## amorphous La2Si2O7 with one added Ag atom, charge +2, Fermi level at mid-gap, mean over cells' lowest sites
DD-PBE0 on r2SCAN geometries results
remark: not checked against measurements; a learned potential made the glass; the glass settled further in some cells
E_sol vs. isolated Ag atom: 0.57 eV

## amorphous In-Ga oxide (In:Ga = 1:5), O atom (bonded to 3 Ga; 3.24 Å from the defect) at an O vacancy holding one H (charge -1; as H on metal; the missing O was bonded to 1 In and 2 Ga; nearest metals Ga at 1.7 Å, In at 1.8 Å, Ga at 2.2 Å, Ga at 3.2 Å and Ga at 3.3 Å)
DFT (r2SCAN) results
remark: not checked against measurements; a learned potential made the glass; metals trap two of the electrons, and in HSE06 such forms are almost never as stable as charge +1; without the cell's charged background, about 0.2 eV higher per unit of positive charge; with the core hole its sign may differ
initial-state O 1s binding energy relative to the average for oxygen in the defect-free film: 0.00 eV
defect-induced initial-state shift in the O 1s binding energy of the same atom: 0.04 eV